Relaxed structures from a DFT study of O on Sb's site at the Al core of the 90° Shockley partial in AlSb (F-43m)

They can include metastable forms and reference structures, such as a clean host or a free molecule. Learned potentials proposed many of the starting structures, and made any amorphous part.

The defect in the dipole's cell (Al288OSb287, charge -1), relaxed in r2SCAN:
576
Lattice="21.3824 -21.4636 0.0156 23.9224 21.4636 -0.0279 0 0 17.4789" pbc="T T T"
Al 24.763 -17.42 0.016
Sb 17.07 -14.742 0.018
Sb 24.636 -14.739 0.008
Al 19.601 -13.845 0.016
Al 27.116 -13.781 0.01
Sb 11.956 -11.179 0.041
Sb 19.56 -11.163 0.017
Sb 27.082 -11.121 0.007
Al 14.495 -10.261 0.008
Al 22.087 -10.269 0.011
Sb 22.121 -7.589 0.014
Sb 29.622 -7.603 0.004
Al 17.088 -6.684 0.01
Al 24.645 -6.69 0.009
Al 32.135 -6.748 0.027
Sb 32.198 -4.068 0.028
Sb 17.211 -4.007 0.004
Sb 24.774 -4.009 0.009
Al 4.242 -3.081 0.002
Al 19.773 -3.121 0.006
Al 27.302 -3.106 0.001
Sb 20.122 -0.457 -0.007
Sb 22.999 3.129 0.001
Sb 38.592 3.09 0.02
Al 25.538 4.042 0.003
Al 41.12 4.042 -0.005
Al 18.066 4.064 0.004
Sb 18.172 6.723 0.009
Sb 25.67 6.717 0.007
Sb 33.32 6.653 0.047
Al 20.675 7.613 0.004
Al 28.208 7.604 0.015
Al 35.869 7.578 0.014
Sb 13.197 10.232 -0.012
Sb 20.721 10.284 0.011
Sb 28.257 10.283 0.013
Al 15.701 11.107 0.033
Al 23.226 11.2 0.004
Al 30.791 11.175 0.03
Sb 23.209 13.88 0.001
Sb 30.777 13.853 0.019
Al 18.185 14.67 -0.002
Al 25.724 14.792 0.001
Sb 25.635 17.473 -0.008
Al 20.564 18.317 -0.011
Al 9.402 -6.757 0.075
Al 33.296 3.951 0.097
Sb 15.692 13.772 0.079
Sb 9.355 -4.127 0.153
Al 34.722 -3.274 0.221
Al 14.969 0.636 0.299
Sb 35.259 -0.663 0.742
Al 12.575 0.624 1.39
Sb 37.909 -0.665 1.938
Sb 13.326 -3.902 2.043
Sb 11.872 3.162 2.03
Al 7.077 4.029 2.013
Sb 28.355 -14.755 2.145
Al 13.265 -6.603 2.139
Sb 31.338 -0.495 2.136
Sb 7.742 -0.375 2.055
Al 26.449 0.472 2.113
Al 42.868 0.48 2.127
Al 14.323 4.128 2.139
Al 9.453 7.625 2.107
Sb 24.034 21.025 2.104
Sb 18.5 -18.323 2.191
Al 21.017 -17.423 2.19
Sb 20.875 -14.746 2.193
Al 15.754 -13.886 2.205
Al 23.386 -13.844 2.188
Sb 15.746 -11.183 2.202
Sb 23.339 -11.168 2.192
Sb 30.819 -11.182 2.165
Al 33.338 -10.365 2.183
Al 10.702 -10.261 2.249
Al 18.287 -10.273 2.204
Al 25.846 -10.259 2.197
Sb 33.336 -7.714 2.191
Sb 18.326 -7.583 2.212
Sb 25.876 -7.586 2.195
Al 20.868 -6.693 2.2
Al 28.391 -6.713 2.186
Sb 5.506 -3.999 2.217
Sb 20.999 -4.012 2.206
Sb 28.491 -4.034 2.186
Al 38.269 -3.308 2.197
Al 31.004 -3.172 2.208
Al 15.954 -3.069 2.177
Al 23.542 -3.104 2.19
Sb 16.483 -0.438 2.235
Sb 23.884 -0.435 2.169
Al 5.163 0.431 2.214
Al 18.984 0.444 2.212
Sb 4.605 3.096 2.171
Sb 19.257 3.118 2.188
Sb 26.816 3.135 2.177
Al 37.185 3.896 2.203
Al 21.768 4.028 2.19
Al 29.398 4.004 2.188
Sb 37.131 6.614 2.193
Sb 21.903 6.702 2.19
Sb 29.492 6.691 2.194
Sb 14.423 6.774 2.181
Al 16.934 7.598 2.193
Al 24.418 7.616 2.192
Al 32.051 7.564 2.242
Sb 16.964 10.257 2.212
Sb 24.472 10.294 2.193
Sb 32.087 10.268 2.216
Al 19.461 11.16 2.195
Al 26.995 11.197 2.196
Sb 19.438 13.832 2.196
Sb 26.981 13.876 2.192
Al 21.933 14.751 2.186
Al 29.507 14.789 2.2
Sb 21.83 17.428 2.174
Al 24.325 18.346 2.166
Sb 10.727 -7.565 2.26
Al 35.831 -6.862 2.305
Al 8.033 -3.039 2.273
Sb 34.531 3.04 2.333
Sb 35.801 -4.208 2.433
Al 33.79 0.459 2.663
Sb 12.744 -0.416 3.932
Al 38.942 0.458 4.234
Al 10.689 4.1 4.245
Al 27.13 -13.882 4.347
Al 12.15 -3.011 4.28
Sb 3.804 -0.465 4.338
Sb 41.54 -0.454 4.256
Sb 27.574 -0.445 4.339
Al 1.285 0.461 4.341
Al 30.085 0.466 4.266
Sb 15.51 3.111 4.308
Sb 8.194 3.24 4.29
Al 41.115 4.029 4.342
Sb 10.696 6.764 4.283
Sb 22.258 -18.336 4.378
Al 24.76 -17.435 4.361
Sb 17.068 -14.756 4.381
Sb 24.625 -14.761 4.369
Al 19.6 -13.857 4.375
Sb 11.963 -11.201 4.424
Sb 19.562 -11.175 4.38
Sb 27.074 -11.207 4.364
Al 22.087 -10.276 4.376
Al 29.574 -10.327 4.354
Al 14.486 -10.231 4.382
Sb 29.572 -7.67 4.368
Sb 22.124 -7.597 4.378
Sb 14.506 -7.522 4.362
Al 32.094 -6.893 4.376
Al 17.066 -6.653 4.397
Al 24.642 -6.689 4.376
Al 9.452 -6.537 4.42
Sb 32.093 -4.255 4.368
Sb 39.5 -4.099 4.41
Sb 17.161 -3.965 4.408
Sb 24.767 -4.013 4.373
Sb 9.473 -3.806 4.443
Al 4.166 -3.133 4.387
Al 19.745 -3.101 4.39
Al 27.291 -3.119 4.368
Sb 20.11 -0.437 4.45
Al 15.234 0.424 4.411
Al 22.671 0.462 4.39
Sb 23.013 3.13 4.371
Sb 30.652 3.098 4.401
Sb 38.569 3.114 4.366
Al 18.013 4.005 4.365
Al 25.553 4.039 4.364
Sb 18.145 6.68 4.377
Sb 25.686 6.72 4.371
Al 13.19 7.629 4.362
Al 20.651 7.582 4.374
Al 28.225 7.62 4.374
Al 35.871 7.555 4.395
Sb 13.198 10.282 4.373
Sb 20.701 10.255 4.376
Sb 28.284 10.309 4.376
Al 15.717 11.103 4.404
Al 23.205 11.173 4.377
Al 30.824 11.228 4.39
Sb 15.715 13.755 4.449
Sb 23.18 13.85 4.373
Sb 30.838 13.931 4.381
Al 18.19 14.693 4.391
Al 25.691 14.752 4.372
Sb 25.577 17.426 4.362
Al 20.568 18.337 4.35
Al 8.8 0.638 4.503
Al 33.282 3.935 4.52
Sb 33.315 6.64 4.456
Al 34.516 -3.304 4.611
Sb 34.013 -0.681 5.149
Al 11.111 0.644 5.73
Sb 31.35 -0.666 6.316
Sb 11.865 3.153 6.415
Sb 30.823 -11.182 6.539
Al 25.841 -10.291 6.545
Al 30.958 -3.299 6.542
Sb 37.933 -0.506 6.477
Al 26.428 0.489 6.546
Al 42.797 0.461 6.466
Sb 4.583 3.119 6.543
Al 14.358 4.025 6.507
Al 7.057 4.058 6.532
Sb 14.412 6.698 6.53
Al 9.467 7.619 6.484
Sb 21.816 17.426 6.544
Al 24.31 18.338 6.545
Sb 23.971 21.015 6.496
Sb 18.465 -18.335 6.561
Al 20.986 -17.432 6.558
Sb 20.859 -14.755 6.564
Sb 28.354 -14.735 6.554
Al 23.376 -13.862 6.554
Al 15.8 -13.841 6.57
Sb 15.768 -11.152 6.562
Sb 23.329 -11.184 6.56
Al 18.306 -10.265 6.566
Al 33.333 -10.333 6.573
Al 10.69 -10.228 6.598
Sb 33.335 -7.679 6.586
Sb 18.343 -7.583 6.565
Sb 25.86 -7.618 6.556
Sb 10.698 -7.515 6.608
Al 28.373 -6.756 6.557
Al 35.842 -6.849 6.644
Al 20.881 -6.692 6.563
Al 13.25 -6.593 6.565
Sb 28.442 -4.088 6.559
Sb 5.476 -4.025 6.575
Sb 21.011 -4.015 6.562
Sb 13.299 -3.887 6.559
Al 38.237 -3.19 6.574
Al 23.552 -3.106 6.56
Al 7.986 -3.049 6.608
Al 15.908 -3.035 6.613
Sb 7.407 -0.419 6.598
Sb 23.898 -0.44 6.572
Al 4.909 0.441 6.57
Al 18.791 0.453 6.628
Sb 19.236 3.111 6.556
Sb 26.796 3.15 6.561
Al 21.76 4.016 6.553
Al 29.363 4.038 6.56
Al 37.284 4.013 6.592
Sb 21.899 6.695 6.558
Sb 29.479 6.718 6.569
Sb 37.193 6.697 6.576
Al 16.916 7.572 6.563
Al 24.418 7.603 6.556
Al 32.034 7.601 6.61
Sb 16.955 10.237 6.588
Sb 24.47 10.282 6.56
Sb 32.078 10.298 6.585
Al 19.457 11.133 6.563
Al 26.994 11.182 6.561
Sb 19.441 13.8 6.562
Sb 26.97 13.861 6.557
Al 21.925 14.747 6.557
Al 29.496 14.765 6.561
Sb 35.819 -4.194 6.722
Sb 34.741 3.086 6.708
Sb 16.181 -0.362 6.776
Al 35.492 0.503 7.023
Sb 11.101 -0.428 8.272
Al 11.779 -3.016 8.648
Al 39.183 0.445 8.62
Al 30.344 0.463 8.619
Al 10.716 4.101 8.613
Sb 22.241 -18.337 8.745
Al 24.738 -17.429 8.737
Sb 24.627 -14.75 8.739
Al 27.118 -13.82 8.723
Sb 27.086 -11.152 8.734
Al 22.087 -10.269 8.744
Al 29.6 -10.285 8.726
Sb 14.529 -7.559 8.73
Sb 29.622 -7.614 8.742
Al 24.646 -6.69 8.742
Sb 39.494 -4.125 8.734
Sb 24.775 -4.009 8.745
Al 27.303 -3.107 8.738
Sb 41.697 -0.462 8.704
Sb 27.747 -0.444 8.665
Al 22.647 0.466 8.737
Sb 8.273 3.123 8.716
Sb 22.996 3.131 8.746
Sb 30.686 3.121 8.718
Sb 15.594 3.253 8.731
Al 25.537 4.043 8.745
Al 41.12 4.037 8.737
Al 18.086 4.076 8.745
Sb 25.67 6.719 8.749
Sb 10.694 6.757 8.67
Al 13.2 7.598 8.713
Al 20.68 7.615 8.746
Sb 13.206 10.252 8.727
Al 23.222 11.19 8.746
Sb 23.192 13.866 8.744
Al 18.19 14.674 8.74
Al 25.704 14.764 8.745
Sb 25.594 17.439 8.736
Al 20.569 18.318 8.736
Sb 17.073 -14.747 8.758
Al 19.602 -13.849 8.754
Sb 11.951 -11.164 8.788
Sb 19.562 -11.167 8.754
Al 14.493 -10.253 8.751
Sb 22.123 -7.589 8.75
Al 32.135 -6.754 8.765
Al 17.084 -6.682 8.753
Al 9.368 -6.644 8.8
Sb 32.2 -4.074 8.766
Sb 9.262 -3.963 8.834
Sb 17.206 -4.005 8.753
Al 4.189 -3.122 8.774
Al 19.77 -3.118 8.752
Sb 3.788 -0.457 8.801
Sb 20.112 -0.454 8.759
Al 8.625 0.435 8.843
Al 1.246 0.455 8.754
Sb 38.594 3.083 8.764
Al 33.298 3.952 8.837
Sb 18.179 6.733 8.75
Sb 33.32 6.656 8.787
Al 28.209 7.608 8.757
Al 35.867 7.587 8.757
Sb 20.718 10.283 8.752
Sb 28.259 10.289 8.755
Al 15.71 11.119 8.772
Al 30.794 11.187 8.773
Sb 15.696 13.781 8.82
Sb 30.771 13.871 8.761
Al 34.723 -3.277 8.959
Al 15.039 0.665 9.066
Sb 35.263 -0.666 9.479
Al 12.661 0.668 10.133
Sb 37.909 -0.666 10.682
Sb 13.296 -3.869 10.794
Sb 11.906 3.188 10.783
Sb 18.497 -18.323 10.941
Al 21.012 -17.42 10.939
Sb 20.874 -14.744 10.935
Sb 28.348 -14.712 10.899
Al 15.756 -13.887 10.942
Al 23.383 -13.84 10.921
Sb 15.749 -11.185 10.937
Sb 23.339 -11.165 10.924
Sb 30.822 -11.182 10.908
Al 33.341 -10.363 10.926
Al 18.29 -10.275 10.94
Al 25.848 -10.261 10.918
Sb 33.337 -7.712 10.932
Sb 18.329 -7.586 10.949
Sb 25.878 -7.588 10.924
Al 20.871 -6.695 10.938
Al 28.393 -6.714 10.922
Al 13.251 -6.576 10.879
Sb 21.002 -4.014 10.945
Sb 28.492 -4.036 10.922
Al 38.27 -3.309 10.94
Al 31.005 -3.173 10.944
Al 15.938 -3.066 10.919
Al 23.544 -3.105 10.928
Sb 31.34 -0.496 10.872
Sb 23.887 -0.436 10.913
Al 26.451 0.474 10.853
Al 42.855 0.479 10.916
Sb 4.582 3.117 10.903
Sb 19.252 3.118 10.937
Sb 26.817 3.138 10.918
Al 37.186 3.896 10.942
Al 21.766 4.028 10.936
Al 29.4 4.008 10.928
Al 7.035 4.088 10.871
Al 14.35 4.154 10.887
Sb 37.133 6.614 10.929
Sb 21.904 6.704 10.934
Sb 29.494 6.698 10.935
Sb 14.431 6.796 10.924
Al 9.463 7.625 10.861
Al 16.944 7.608 10.936
Al 24.419 7.619 10.935
Sb 24.475 10.298 10.935
Al 19.466 11.165 10.938
Al 26.999 11.204 10.939
Sb 19.441 13.835 10.94
Sb 26.985 13.885 10.936
Al 21.935 14.752 10.933
Sb 21.833 17.428 10.923
Al 24.33 18.345 10.93
Al 10.689 -10.208 10.978
Sb 10.697 -7.49 10.988
Al 35.832 -6.861 11.046
Sb 5.503 -3.981 10.979
Sb 16.454 -0.438 11.039
Al 18.963 0.444 10.982
Al 5.093 0.456 10.959
Al 32.053 7.574 10.982
Sb 16.969 10.266 10.953
Sb 32.087 10.282 10.958
Al 29.511 14.802 10.951
Sb 24.015 21.023 10.951
Al 8.02 -3.007 11.084
Sb 34.532 3.04 11.071
Sb 35.802 -4.207 11.174
Sb 7.673 -0.331 11.265
Al 33.792 0.458 11.398
Sb 12.543 -0.344 12.701
Al 12.103 -2.98 13.032
Sb 41.519 -0.456 13.023
Al 30.088 0.466 13.001
Al 38.928 0.46 12.982
Al 10.697 4.077 13.011
Sb 10.693 6.747 13.036
Sb 22.271 -18.325 13.125
Al 24.762 -17.4 13.107
Sb 17.069 -14.753 13.121
Sb 24.623 -14.733 13.105
Al 19.601 -13.854 13.118
Al 27.116 -13.829 13.092
Sb 11.959 -11.19 13.14
Sb 19.564 -11.174 13.119
Sb 27.068 -11.166 13.101
Al 22.09 -10.278 13.114
Al 29.579 -10.318 13.096
Al 14.486 -10.23 13.112
Sb 29.574 -7.662 13.108
Sb 22.127 -7.6 13.115
Sb 14.505 -7.523 13.087
Al 32.096 -6.889 13.116
Al 17.066 -6.656 13.132
Al 24.646 -6.693 13.11
Sb 32.093 -4.252 13.107
Sb 17.16 -3.97 13.141
Sb 24.771 -4.017 13.108
Al 19.745 -3.104 13.126
Al 27.294 -3.12 13.104
Sb 27.579 -0.446 13.075
Al 1.374 0.483 13.145
Al 22.675 0.462 13.134
Sb 15.493 3.112 13.06
Sb 23.014 3.13 13.114
Sb 30.654 3.099 13.138
Sb 38.568 3.117 13.108
Sb 8.172 3.301 13.116
Al 18.003 4.003 13.113
Al 25.555 4.042 13.106
Al 41.115 4.033 13.088
Sb 18.142 6.68 13.121
Sb 25.688 6.724 13.113
Al 13.184 7.626 13.108
Al 20.65 7.586 13.117
Al 28.227 7.627 13.116
Al 35.869 7.564 13.122
Sb 13.197 10.281 13.116
Sb 20.708 10.261 13.118
Sb 28.289 10.319 13.119
Al 15.716 11.101 13.146
Al 23.214 11.186 13.12
Al 30.827 11.241 13.134
Sb 23.2 13.866 13.118
Sb 30.849 13.947 13.127
Al 18.189 14.691 13.134
Al 25.714 14.779 13.123
Sb 25.624 17.46 13.116
Al 20.566 18.338 13.097
Al 9.447 -6.484 13.188
Sb 39.499 -4.101 13.153
Al 4.224 -3.088 13.182
Sb 3.948 -0.399 13.202
Sb 20.114 -0.44 13.199
Al 15.098 0.437 13.168
Sb 33.316 6.642 13.192
Sb 15.714 13.754 13.191
Sb 9.446 -3.745 13.281
Al 33.283 3.937 13.257
Al 34.515 -3.301 13.35
Al 8.366 0.718 13.821
Sb 34.01 -0.679 13.886
Al 10.907 0.598 14.635
Sb 31.348 -0.664 15.054
Sb 37.914 -0.506 15.217
O 7.14 0.393 15.192
Al 42.812 0.472 15.209
Sb 11.82 3.105 15.192
Al 9.483 7.645 15.238
Sb 23.997 21.028 15.247
Sb 18.475 -18.326 15.302
Al 20.999 -17.423 15.304
Sb 20.862 -14.747 15.307
Sb 28.351 -14.618 15.302
Al 23.379 -13.854 15.303
Al 15.798 -13.839 15.307
Sb 15.768 -11.151 15.295
Sb 23.329 -11.178 15.303
Sb 30.836 -11.16 15.281
Al 18.307 -10.265 15.304
Al 25.836 -10.276 15.292
Al 33.342 -10.32 15.317
Al 10.697 -10.244 15.325
Sb 33.338 -7.669 15.328
Sb 18.345 -7.585 15.301
Sb 25.857 -7.606 15.299
Sb 10.713 -7.542 15.331
Al 28.373 -6.75 15.296
Al 20.883 -6.696 15.3
Al 13.258 -6.603 15.293
Sb 28.441 -4.084 15.299
Sb 21.014 -4.02 15.297
Sb 5.608 -3.942 15.335
Sb 13.307 -3.904 15.274
Al 30.957 -3.296 15.281
Al 38.233 -3.189 15.313
Al 23.555 -3.111 15.297
Al 15.903 -3.042 15.344
Sb 23.911 -0.446 15.306
Al 26.437 0.487 15.283
Al 5.351 0.64 15.271
Sb 19.231 3.109 15.298
Sb 26.799 3.149 15.299
Sb 4.631 3.226 15.278
Al 14.316 4 15.258
Al 21.757 4.018 15.293
Al 29.365 4.037 15.298
Al 37.28 4.019 15.328
Sb 14.395 6.678 15.275
Sb 21.903 6.7 15.298
Sb 29.481 6.716 15.307
Sb 37.191 6.702 15.306
Al 16.901 7.561 15.306
Al 24.422 7.615 15.296
Al 32.035 7.598 15.347
Sb 16.951 10.229 15.329
Sb 24.484 10.298 15.3
Sb 32.081 10.293 15.322
Al 19.454 11.132 15.303
Al 27.009 11.212 15.303
Sb 19.446 13.8 15.302
Sb 27.012 13.9 15.301
Al 21.93 14.754 15.297
Al 29.543 14.833 15.307
Sb 21.829 17.434 15.283
Al 24.326 18.352 15.289
Al 35.845 -6.845 15.384
Al 18.766 0.451 15.358
Sb 34.738 3.089 15.447
Al 7.097 4.207 15.368
Sb 35.816 -4.192 15.463
Sb 16.142 -0.364 15.494
Al 8.125 -2.853 15.61
Al 35.48 0.505 15.765
Al 8.202 -0.366 16.611
Sb 10.967 -0.524 17.07
Al 39.171 0.45 17.349
Al 11.806 -3.062 17.377
Sb 41.679 -0.464 17.423
Sb 4.013 -0.39 17.41
Sb 27.749 -0.444 17.406
Al 1.393 0.475 17.428
Al 30.345 0.462 17.359
Sb 8.212 2.886 17.37
Al 10.583 4.03 17.356
Sb 10.67 6.707 17.413
Sb 22.268 -18.332 17.478
Al 29.601 -10.273 17.466
Sb 14.537 -7.57 17.461
Sb 39.49 -4.13 17.47
Al 22.654 0.464 17.463
Sb 30.685 3.119 17.457
Sb 15.573 3.225 17.467
Al 13.172 7.571 17.455
